At the r²SCAN+rVV10 level, the clean W(110) surface after uptake of 10.6 H atoms/nm² (0.85 nm^2 surface supercell) (remark: from a provisional projection) shows an average H–W ICOHP of added H bonded to 3 W of -1.66 eV and an average H–W ICOBI of added H atoms coordinated to 3 W of 0.22.